Formula; Symmetry; System; observed; Functional; Remark; Result
B3 BeTe; -; (111)-plane biaxial strain: -0.8%; "unstrained BeTe (F-43m): density 5.09 g/cm³; unstrained BeTe (sphalerite, F-43m): a = 5.626 Å (298 K)"; hybrid DFT (HSE06); -; "a 5.606 angstrom; ρ_calc 5.152 g/cm^3; mean nearest-neighbour distance 2.424 angstrom; shortest Be–neighbor distance in the first coordination shell 2.424 angstrom; distance from beryllium to the furthest atom in its first coordination sphere 2.437 angstrom; out-of-plane strain ε⊥ for the (111) orientation 0.310 %"
SrSO; Imm2; -; -; DFT-PBEsol; -; atomic volume 20.4 A^3/atom
Pb3Si3N8; P-6; -0.8% biaxial strain in the (0001) plane; -; PET-MAD-S 1.6 (machine-learned potential); -; atomic volume 13.7 A^3/atom
Cu2Se; Cmcm; -; -; DFT (LDA); -; density of states N(E) averaged over approximately EF ± 0.2 eV 0.072 states/eV per atom
CrAsSiO; Pmma; -; -; DFT (r2SCAN); doubtful: it includes the strain energy of another functional's geometry; ΔEf -0.56 eV atom⁻¹
NaBH4; Cmcm; -; -; DFT-PBEsol; -; theoretical Eg 6.38 eV
gray As; R-3m; +2% uniaxial strain along [1-100], other dimensions held; -; r2SCAN+D3(BJ); -; "strain energy per atom 3.819 meV/atom; axial stress under uniaxial loading (tensile positive) 2.888 GPa"
NpI3; P63/m; -; NpI3 (Cmcm): formation enthalpy -120 kcal/mol (298 K); DFT-PBEsol; not the ground state; ΔEf -0.97 eV atom⁻¹
Li2PbGeSe4; I-42m; -; -; DFT-PBEsol; -; Debye temperature from elastic constants 207.7 K
Al6O; R-3m; -; -; PET-OMAD-S (machine-learned potential); without LO-TO splitting; maximum zone-center phonon frequency (no LO-TO splitting) 644 cm^-1
Pd3Al; Fm-3m; -; -; MS2; -; atomic volume 14.4 A^3/atom
PbScAuSe3; P21/m; fixed BaScAuSe3 cell; -; DFT (r2SCAN); -; "mean nearest-neighbour distance 2.723 angstrom; ⟨d⟩ from the Pb site to its 6 NNs 3.143 angstrom"
In4Ga2Se5S; P3m1; ε = +2.4% along [1-100], all other strain components zero; -; HSE06+D3; doubtful: a control may not isolate what it is meant to, or may not be quite as described; average electron effective mass 0.15 m_0
Ba2RuFeO6; P4/mmm; P4/mmm-ordered, unlike-pair fraction 33%; -; PBEsol+DMFT; -; "largest paramagnetic-state d-shell local moment at long times 4.162 Bohr magnetons; largest instantaneous d-shell moment m_inst 4.264 Bohr magnetons"
In2Al5P7; R3m; -; -; DFT (r2SCAN); -; average electron effective mass 0.35 m_0
Ti2VNi3; R-3m; -; -; DFT (r2SCAN); -; "a 4.823 angstrom; c lattice constant 11.52 angstrom; ρ_calc 6.929 g/cm^3; mean nearest-neighbour distance 2.491 angstrom; shortest Ni–neighbor distance in the first coordination shell 2.371 angstrom; distance from nickel to the furthest atom in its first coordination sphere 2.412 angstrom"